Q: What does rev-vdW-DF2 give for tetragonal Ta-Nb-W-Co compound Ta2NbWCo12 (space group I4/mmm) ((001) biaxial strain, ε = +1.6%)?
A: The density of states N(E) averaged over approximately EF ± 0.4 eV is 0.995 states/eV per atom.

Q: What does r2SCAN give for orthorhombic niobium osmium oxide (NbOsO4) (space group Cmmm) (+2% [100] uniaxial strain)?
A: The unit-cell edge length a is 6.964 angstrom, the cell length b is 6.909 angstrom, the ρ is 8.466 g/cm3, the avg. NN distance rNN is 2.015 angstrom, the shortest bond length from O to its first coordination sphere is 2.011 angstrom and the longest center-to-vertex distance in the O coordination polyhedron is 2.036 angstrom.

Task: estimate the PET-MAD-S 1.6 (machine-learned potential) result for orthorhombic ordered TiSi0.5Ge0.5 (space group Pmmm) ((001) biaxial strain, ε = -1.5%).
Answer: cell volume per atom 14.9 Å³/atom

Q: What does PET-OMat-S (machine-learned potential) give for α-sodium aluminate (+1% [1-100] uniaxial strain)?
A: The cell volume per atom is 9.8 Å³/atom.